Computed values

compound & space group & case & functional & remark & ¹⁷O A-tensor eigenvalue of smallest magnitude [MHz] & oxygen-17 hyperfine interaction tensor eigenvalue with the middle absolute value [MHz] & principal component of A(¹⁷O) with the largest absolute value [MHz] & core correction A$_{1c}$ to the ¹⁷O Fermi-contact hyperfine coupling [MHz] \\
\hline
monoclinic ZrO2 & P21/c & Al on Zr's site next to Y on Zr's site, charge -1, spin 1/2, about C1 symmetry, nucleus: O with 3 Zr at 2.11 to 2.17 Å and 1 O at 2.18 Å, 2.18 Å from the atom with the most spin & DFT-HSE06 & this charge is never the stable one & -1.93 & -2.19 & -204 & 57.7 \\
tetragonal HfSiO$_{4}$ (hafnium(IV) silicate) & I4$_{1}$/amd & vanadium dopant on a hafnium site, charge -1, spin 1, about Cs symmetry, nucleus: O with 1 Si at 1.62 Å, 1 V at 2.01 Å and 1 Hf at 2.20 Å, 2.01 Å from the atom with the most spin & DFT-HSE06 & - & 3.94 & 5.97 & 7.01 & 0.60 \\